Within LAK on r²SCAN geometries, a Ga atom (bonded to 4 O at 1.84 to 1.88 Å) (the higher in coupling of 2 such) in gallium zinc oxide (amorphous, 5 Ga per 1 Zn) (defect-free, quenched sample 3) (remark: such values missed their lab check; a learned potential made the glass) is found to have a nuclear quadrupole coupling constant C_Q of ⁷¹Ga of 24.5 MHz. Within r²SCAN+rVV10, Pca2₁ HfO2 with 6.25% La on cation sites, compensated by vacancies on 1.56% of O sites ((001) film at -3% biaxial strain, one quasi-random Hf30La2O63 cell, uniform polarization reversal with oxygen crossing the cation planes, through Pbcm) (remark: not checked against measurements) is found to have a barrier height for polarization switching of 117.1 meV per formula unit, an E_reversed − E_initial (dopants fixed in place) of 6.6 meV per formula unit and a Ps = ΔP/2 along the c axis of 63.8 μC cm⁻². Within r²SCAN+rVV10, the reaction O-SiHCl2* + OH → O-SiCl2(OH)* + H (ligand's substitution by a radical; following O-H* + SiHCl3 → O-SiHCl2* + HCl; the grafted Si is bonded to one O of the surface) on (101) surface of α-cristobalite SiO2 with 4.9 Q³ silanols per nm² (1.63 nm² cell) (remark: not checked against measurements) is found to have a reaction energy from separated reactants to separated products of -1.93 eV. a shorted FeCAP made of (001)-oriented Pca21 Hf0.5Zr0.5O2 and (0001)-oriented, nitrogen-terminated WN electrodes (8 cation planes thick, ordered alloy, NiAs-type WN strained to fit the film, abrupt single-domain model, polarization counted from cubic fluorite) was studied in r²SCAN+rVV10 (remark: this method missed its lab check; the electrode is strained by up to 7.2%; the relaxation didn't fully converge; an electrode reconstructed; includes any change in the interface's bonding), where its ferroelectric modulation of the electron barrier height (polarisation away from minus towards the electrode) equals -1.95 eV and its effective screening length of the metal–ferroelectric interface equals -0.109 angstrom. An O atom (bonded to 1 In and 2 Ga; 3.07 Å from the defect) at an O vacancy (charge +2; the missing O was bonded to 3 In; nearest metals In at 2.2 Å, In at 2.4 Å, In at 2.7 Å, Ga at 2.8 Å and Zn at 3.3 Å) in a-InGaZnO (In:Ga:Zn = 2:3:1) was studied in HSE06 on r²SCAN geometries (remark: such values missed their lab check; a learned potential made the glass), where its ¹⁷O quadrupolar coupling constant C_Q equals 6.42 MHz. Within DFT-r2SCAN, an O atom (bonded to 2 In and 1 Ga; 3.32 Å from the defect) at interstitial H (charge -1; as H on metal; nearest metals In at 1.9 Å, In at 2.1 Å, Ga at 2.8 Å, In at 3.0 Å and Ga at 3.0 Å) in amorphous In-Ga-Zn oxide (In:Ga:Zn = 1:4:1) (remark: such values missed their lab check; a learned potential made the glass; usually not the lowest form at this charge) is found to have a ¹⁷O quadrupolar coupling constant C_Q of 5.77 MHz and a quadrupole asymmetry parameter η of 0.26. An N atom (in C9H24HfN3; bonded to 2 C and Hf; one of 3 alike) of the adsorbed product of the step O-H* + Hf(NEtMe)4 → O-Hf(NEtMe)3* + HNEtMe on hydroxylated wurtzite ZnO(10-10), with 3.0 terminal OH, 3.0 bridging OH and 3.0 H2O per nm² (coverage 0.75 per nm²) was studied in HSE06 ΔSCF on r²SCAN+rVV10 geometries (remark: its lab check passed, but had no case like this; the product may have lower forms), where its binding energy Eb of the nitrogen 1s level with respect to the vacuum level of the surface without adsorbates (calibrated to one measured line) equals 401.85 eV. dissociation of adsorbed AlHF2 into AlHF* and F* on Al-terminated Ni2Al3(10-11) was studied in optB88-vdW//rev-vdW-DF2 (remark: this method puts whole depositions too far uphill), where its ΔE_rxn (species adsorbed separately) equals 0.31 eV. α-In2Se3-type monolayer In2Se2Te (Se-In-Se-In-Te, bottom to top) (relaxed from a polar start, fourfold metal below and sixfold above) was studied in DFT (LDA) (remark: not checked against measurements; rough, as the gap is nearly or fully closed), where its VBM relative to the vacuum level above equals -5.402 eV and its EC − E_vac,top equals -5.417 eV. Within DFT-r2SCAN, a single interstitial B atom in a-Ru46W28N26 (relaxed from the largest voids, mean over sites) (remark: not checked against measurements; a learned potential made the glass) is found to have a solution energy with respect to elemental bulk B of -0.71 eV. Within DFT-r2SCAN, Sc on Si's site next to interstitial F in 4H-SiC [P63mc] (4H polytype, charge -2, on the Si site with 4 C at 1.88 to 1.89 Å) is found to have a q_Bader(C) averaged over 2 atoms 1.9 Å from the defect center of -2.59 e, a q_Bader(Si) averaged over 2 atoms 2.2 Å from the defect center of 2.75 e, a Bader charge on a single C atom at 2.4 Å from the defect centre of -2.67 e, a q_Bader(Si) averaged over 2 atoms 2.6 Å from the defect center of 2.71 e, a q_Bader(C) averaged over 2 atoms 2.8 Å from the defect center of -2.66 e and a Bader charge on a single C atom at 3.1 Å from the defect centre of -2.65 e. Within r²SCAN+rVV10, the band of the bend of OH bonded to three Hf (mixed with the twist of NH2 bonded to two Hf; the lower in wavenumber of 2 such; one mode per cell) at the reacting site after the step N-H* + HfCl4 → N-HfCl3* + HCl on aminated monoclinic HfO2(001) with 3.8 bridging NH2 and 3.8 bridging OH per square nanometre (1.1 nm² cell) (remark: not checked against measurements; the product may have lower forms) is found to have a surface-normal component of the infrared intensity per cell of 8.3 km/mol. Rh on Y's site in YAG (Y3Al5O12) [Ia-3d] was studied in DFT-HSE06, where its emission bandwidth at 300 K for electron capture by a center of charge 0 equals 0.81 eV. Within DFT-HSE06, a defect pair of a La-on-Al substitution and a H interstitial in alpha-Al2O3 (charge 0, spin 1/2, about C1 symmetry, nucleus: O with 4 Al at 1.85 to 1.98 Å and 1 H at 2.08 Å, 2.08 Å from the atom with the most spin) (remark: this charge is never the stable one) is found to have a l = 1 component of the spin population in the atom's PAW sphere of 0.037 electrons. The band of the torsion of SiH bonded to Si (mixed with the bend of H bonded to two Si; one mode per cell) at the reacting site after the step SiH2CH3* → SiH* + CH4(g) (at two bonded surface atoms (Si-SiH2CH3 and Si-H)) on H/Si(110) (H-capped everywhere but the reacting site) (1.3 nm² cell) was studied in DFT-PBEsol (remark: not checked against measurements; the product may have lower forms), where its surface-normal component of the infrared intensity per cell equals 0.7 km/mol. monoclinic (P21/c) Hf0.25Zr0.75O2 with Sr on 6.25% of the cation sites and compensating vacancies on 3.12% of the O sites (stress-free, one quasi-random Zr23Hf7Sr2O62 cell) was studied in r²SCAN+rVV10 (remark: not checked against measurements), where its BH equals 158 GPa and its shear modulus G (VRH) equals 87 GPa. Within HSE06 ΔSCF, a Zr atom (bonded to 1 H at 1.94 Å and 6 O at 2.13 to 2.67 Å; bonded to the added H; 5.5 Å into the amorphous Hf0.5Zr0.5O2 from the interface) at interstitial H (charge -2; spin moment 1 μB; 4.5 Å into the amorphous Hf0.5Zr0.5O2 from the interface) in a stack of a-Hf0.5Zr0.5O2 on a-SiO2 (remark: atoms' shifts narrowly missed their lab check; one small model of the interface; the mean of any spin-split line; includes a wider rearrangement of the stack) is found to have a ΔEB(Zr 3d) relative to the same atom in the defect-free system of -1.94 eV. wurtzite CdSe (P6₃mc) containing 1.1×10²¹ cm⁻³ of Br on the Se site (6.25% substitution) (periodic array of neutral dopants, at the undoped r2SCAN+rVV10 lattice, no spin-orbit coupling) was studied in LAK on r²SCAN geometries (remark: the same calculation in HSE06 missed its lab check), where its calculated dopant-induced band-gap change ΔEg between host-derived band edges equals -0.065 eV. An O atom (bonded to 2 Ga and 1 Zn; 2.73 Å from the defect) at an O vacancy holding two H (charge +2; as one H on metal and a hydroxyl; the missing O was bonded to 2 Ga and 1 Zn; nearest metals Ga at 1.5 Å, Zn at 2.4 Å, Ga at 2.5 Å, Zn at 3.1 Å and Zn at 3.3 Å) in gallium zinc oxide (amorphous, 1 Ga per 1 Zn) was studied in DFT-r2SCAN (remark: such values missed their lab check; a learned potential made the glass), where its ¹⁷O quadrupolar coupling constant C_Q equals 4.35 MHz and its quadrupole asymmetry parameter η equals 0.23. Ti–O bond cleavage in Ti(OH)3-OTi(OH)3 (a cluster model of TiO2) by H3PO4 in aqueous solution (no further explicit waters, etchant at 1 mol/L, an alternative to the lowest path found, a path on which the metal first binds the new group) was studied in r²SCAN-D4/SMD//B3LYP-D4 (remark: this method missed its lab check; the metal has fewer neighbors than in many solids, so may react far more easily than its film; the metal may hold too few waters; ωB97M-V's barriers on metals are below measured ones; forms with a further bridge, which can be much lower, were left out), where its Gibbs free energy barrier at 25 °C (largest rise from the reactants or any preceding minimum) equals 60.9 kJ mol⁻¹. A defect pair of an Al-on-Ga substitution and a Li-on-Ga substitution in wurtzite GaN [P6_3mc, no. 186] (charge -1, spin 1/2, about C1 symmetry, nucleus: Li with 3 N at 1.96 to 1.98 Å, part of the defect, 2.45 Å from the atom with the most spin) was studied in DFT-HSE06, where its l = 1 component of the spin population in the atom's PAW sphere equals 0.001 electrons. Within DFT (LDA), a CuSbP2S6 monolayer with the CuInP2S6 prototype structure (in a form with the mobile ion in the middle plane, moved towards the other metal, on the polar form's lattice) (remark: not checked against measurements) is found to have a total energy referenced to the polar configuration of 121.55 meV per 10-atom cell. substitutional Zn on an Hf site near the amorphous HfO2/amorphous InGaZn4O7 interface (1.7 Å into the amorphous HfO2 from interface 1, at a site bonded to 7 O) was studied in DFT-r2SCAN (remark: one site in one model; the glass itself may hold the carrier; includes a wider rearrangement of the stack; the same calculation in HSE06 missed its lab check), where its -1/-2 trap level above the valence band edge of amorphous InGaZn4O7 equals 0.28 eV. Hf(NEtMe)4 adsorbed on fluorinated bixbyite Y2O3(111), with 3.1 bridging F per nm² (coverage 0.52 per nm², intact) was studied in HSE06-D3//r²SCAN+rVV10 (remark: not checked against measurements), where its energy of adsorption, negative when adsorption is favorable equals -2.45 eV. CH3OH(ads) → CH2OH(ads) + H(ads) on Ru(0001) at a Cl precoverage of 5.9 nm⁻² (1.02 nm² cell) was studied in optB88-vdW//rev-vdW-DF2 (remark: not checked against measurements), where its ΔE_rxn (species adsorbed separately) equals 0.31 eV. dissociation of adsorbed SiFI3 into SiFI2* and I* on Si-terminated Mo5Si3(110) was studied in r²SCAN+rVV10//rev-vdW-DF2 (remark: the same calculation in rev-vdW-DF2 missed its lab check), where its activation barrier relative to the adsorbed reactant equals 0.21 eV and its ETS − E(gas-phase reactant) equals -0.56 eV. Within transition-state theory on r²SCAN+rVV10, the etch step (*Ge)2(*GeH)Si(OH) + HF(g) → (*Ge)2SiF(OH) + *GeH2 (HF breaking the Si-Ge dimer bond) on dimerized Si0.5Ge0.5(100) with OH at the Si end and H at the Ge end of each dimer, on alternating sides of the row (at the Si that starts bonded to O at 1.66, Ge at 2.39, Ge at 2.39 and Ge at 2.46 Å, whose 2.46 Å bond breaks, 1.22 nm² cell) (remark: this method missed its lab check on barriers; one random arrangement of the alloy) is found to have a common logarithm of the rate in s⁻¹ per empty site for crossing the barrier from the gas at 1 Torr and 25 °C of -12.6, a common logarithm of the rate in s⁻¹ per empty site for crossing the barrier from the gas at 1 Torr and 250 °C of -5.9, a common logarithm of the rate in s⁻¹ per empty site for crossing the barrier from the gas at 1 Torr and 600 °C of -2.3, a base-10 logarithm of the first-order rate constant in s⁻¹ for reaction of the adsorbed reactant at 25 °C of -12.4, a base-10 logarithm of the first-order rate constant in s⁻¹ for reaction of the adsorbed reactant at 250 °C of -1.3 and a base-10 logarithm of the first-order rate constant in s⁻¹ for reaction of the adsorbed reactant at 600 °C of 4.6. Within DFT-PBEsol, Al migration along the Ti-terminated Ir(111)/TiN(111) coincidence interface (matched at 16:13 surface cells, rotated by 13.9°, TiN strained by 0.8% and 0.8%) (remark: the same calculation in r2SCAN missed its lab check; an idealized interface; metastable, as the host can rebuild around the defect) is found to have an energy change on segregation from the lowest-energy site in bulk Ir (negative if energetically favourable) of -0.06 eV. Within LAK on r²SCAN geometries, an In atom (bonded to 4 O; 3.68 Å from the defect) at an O vacancy (charge 0; the missing O was bonded to 2 In and 2 Zn; nearest metals Zn at 1.4 Å, Zn at 1.5 Å, In at 2.4 Å, In at 2.6 Å and Zn at 3.6 Å) in amorphous In-Ga-Zn oxide (In:Ga:Zn = 3:1:1) (remark: such values missed their lab check, which had only other elements; a learned potential made the glass) is found to have an indium-115 quadrupolar coupling C_Q of -118 MHz. Within B3LYP-D4/C-PCM, the fourth intermediate in the aqueous cleavage of the Si-N bond of Si(NH2)F2-NHSiH3 (a cluster model of silicon nitride) by H2PO4⁻ (3 further explicit waters, etchant at 1 mol/L, associative path; at this point: adduct) is found to have an interatomic distance r(Si-N) for the bond to the departing group of 1.953 angstrom. Within LAK on r²SCAN geometries, an O atom (bonded to 1 In and 3 Zn at 1.93 to 2.11 Å) (the lower in coupling of 2 such) in amorphous In-Zn oxide (In:Zn = 1:1) (defect-free, quenched sample 5) (remark: such values missed their lab check; a learned potential made the glass) is found to have a ¹⁷O quadrupolar coupling constant C_Q of -1.54 MHz. Within harmonic transition-state theory on optB88-vdW//rev-vdW-DF2, the reaction AlH3(N(CH3)3)* → AlH2(N(CH3)3)* + H* on Al/Rh-terminated RhAl(110) precovered with 3.0 CH2CHCH2 per nm² (1.01 nm² cell) (remark: the same calculation in rev-vdW-DF2 missed its lab check on clean surfaces' barriers; may be too fast, as any rise to the separated fragments isn't counted) is found to have a log10 k_fwd (s⁻¹) at 200 °C of 10.7, a log10 k_fwd (s⁻¹) at 300 °C of 11.1, a log10 k_fwd (s⁻¹) at 400 °C of 11.4 and a decadic logarithm of the reactive sticking coefficient at 300 °C in the absence of blocking by the layer of 0.0.